DFT results

* ordered Al₀.₅Ga₀.₅As [F-43m]: DFT (PBEsol) formation energy -0.4 eV/atom
* BN, 2D sheet: DFT-LDA lowest optical phonon at the zone centre (negative if imaginary) 827.2 cm⁻¹
* ordered Ge₀.₂₅Si₀.₇₅O₂ [Pmmm], -1.5% uniaxial strain along [001]: DFT (PBE) mean electron effective mass 0.42 m_e
* ordered Sc₁.₅Ga₀.₅YN₃ [R3]: PET-OMAD-S (machine-learned potential) lowest optical phonon at the zone centre (negative if imaginary) 90.44 cm⁻¹
* SnO₂ [Pna2₁]: DFT (PBE) (remark: doubtful) lattice constant a 5.570 Å, lattice constant b 8.405 Å, lattice constant c 5.463 Å
* B2 YRh [Pm-3m]: MACE-MPA-0 (machine-learned potential) shear modulus (Hill average) 39.23 GPa, Young's modulus (Hill average) 105.0 GPa, elastic constant C11 165.3 GPa, elastic constant C12 79.21 GPa, elastic constant C44 36.86 GPa, Poisson's ratio (Hill average) 0.338
* Ca₂TiSnO₆ [P4/mmm]: HSE06 hybrid DFT theoretical band gap 4.4 eV
* HfSnSiGeO₈ [Cm]: HSE06+D3(BJ) theoretical band gap 3.9 eV